First-principles data

SevenNet-0 (machine-learned potential) gives AgAuSn8 (C222) (remark: doubtful: the cell and its end members may not have kept one structure) an AuSn4–AgSn4 mixing energy (Ccce endmembers as reference) of 0.955 meV/atom.
PBEsol+SOC gives the sodium iridium sulfide NaIrS2 (P3m1, No. 156) a calculated E_g of 0.91 eV.
AM05 gives ordered Cd0.5Zn0.5Se0.25Te0.75 (Cm, No. 8) a formation energy per atom of -0.35 eV per atom.
HSE06 hybrid DFT predicts that BaYAu2 intermetallic (P4/mmm, No. 123) has an incompressibility of 52 GPa.
HSE06 hybrid DFT gives the nickel tin fluoride NiSnF6 (R-3, No. 148) (uniaxially strained by -3% along [0001], zero transverse strain) a largest on-site spin moment of 1.814 μB, an elastic strain energy of 3.111 meV/atom and a tension-positive uniaxial stress of -2.373 GPa.
rev-vdW-DF2 gives the tin titanium telluride Sn2TiTe6 (C2/m, No. 12) a DOS within ~0.2 eV of E_F of 0.637 states/eV per atom.
GW (G0W0 from r²SCAN) predicts that Ba2AuO2I (R-3m) has a calculated E_g of 3.44 eV.
GGA-PBEsol predicts that Ga6P4AsSb (P3m1, No. 156) has an elastic stiffness c44 of 35.51 GPa, a Voigt-Reuss-Hill Poisson ratio ν_VRH of 0.260, an empirical-model Hv of 6.280 GPa, a polycrystalline longitudinal elastic wave velocity v_l of 5.232 km/s, a polycrystalline shear wave velocity of 2.979 km/s and a Debye temperature from elastic constants of 352.8 K.
GGA-PBEsol predicts that the tin hafnium oxide SnHfO3 (R3m, No. 160) has an orientationally averaged refractive index in the long-wavelength limit of 2.413 and a n_e − n_o of -0.086.
PET-OMat-S (machine-learned potential) predicts that La3FeNiAu2 (Cm) (remark: not the ground state) has a volume per atom of 24.5 Å3/atom.
HSE06 hybrid DFT gives AgSn2Te3 (Immm) a calculated E_g of 0.00 eV.
GGA-PBEsol predicts that ordered Ga0.75Al0.25As0.5Sb0.5 (Pmm2, No. 25) (-0.8% (100) biaxial strain) (remark: doubtful: the gap is so narrow that the bands may be crossed or inverted) has a calculated E_g of 0.10 eV.